Computed values

r²SCAN gives Cu solute in Nb2N (P-31m) (rich limits from the elemental reference phases or the onset of spontaneous vacancy formation, neglecting secondary compound phases) (remark: not checked against measurements) a Q_int (equilibrium, Nb-rich, from the most stable site) of 2.86 eV and a Q_int (equilibrium, N-rich, from the most stable site) of 4.44 eV.
r²SCAN gives Ag solute in WSi2 (I4/mmm) (rich limits from the elemental reference phases or the onset of spontaneous vacancy formation, neglecting secondary compound phases) (remark: not checked against measurements; may not be converged with the cell's size; this route is in doubt) a Q_int (equilibrium, W-rich, from the most stable site) of 7.66 eV and a Q_int (equilibrium, Si-rich, from the most stable site) of 7.19 eV.
optB86b-vdW on r2SCAN geometries predicts that Au solute in NiSi (Pnma) (rich limits from the elemental reference phases or the onset of spontaneous vacancy formation, neglecting secondary compound phases) (remark: not checked against measurements) has a Q_int (equilibrium, Ni-rich, from the most stable site) of 3.99 eV and a Q_int (equilibrium, Si-rich, from the most stable site) of 3.70 eV.
RPBE on r2SCAN geometries predicts that Cu solute in TiN (Fm-3m) (rich limits from the elemental reference phases or the onset of spontaneous vacancy formation, neglecting secondary compound phases) (remark: not checked against measurements) has a Q_int (equilibrium, Ti-rich, from the most stable site) of 5.10 eV and a Q_int (equilibrium, N-rich, from the most stable site) of 6.86 eV.
PBEsol on r2SCAN geometries gives Mo solute in CoSi2 (Fm-3m) (rich limits from the elemental reference phases or the onset of spontaneous vacancy formation, neglecting secondary compound phases) (remark: not checked against measurements) a Q_int (equilibrium, Co-rich, from the most stable site) of 2.96 eV and a Q_int (equilibrium, Si-rich, from the most stable site) of 2.83 eV.
PBEsol on r2SCAN geometries predicts that Ti solute in MoSi2 (I4/mmm) (rich limits from the elemental reference phases or the onset of spontaneous vacancy formation, neglecting secondary compound phases) (remark: not checked against measurements; may not be converged with the cell's size; this route is in doubt) has a Q_int (equilibrium, Mo-rich, from the most stable site) of 6.65 eV and a Q_int (equilibrium, Si-rich, from the most stable site) of 8.40 eV.
RPBE on r2SCAN geometries gives dissolved Mo in Ti2N (P42/mnm) (rich limits set by the pure elements or spontaneous vacancies, ignoring other compounds) (remark: not checked against measurements; a lower, disordered structure isn't counted; this route is in doubt) a Q_int (equilibrium, Ti-rich, from the most stable site) of 4.96 eV and a Q_int (equilibrium, N-rich, from the most stable site) of 6.73 eV.
r²SCAN gives Si solute in Ta2C (P-3m1) (rich limits from the elemental reference phases or the onset of spontaneous vacancy formation, neglecting secondary compound phases) (remark: not checked against measurements) a Q_int (equilibrium, Ta-rich, from the most stable site) of 5.52 eV and a Q_int (equilibrium, C-rich, from the most stable site) of 5.49 eV.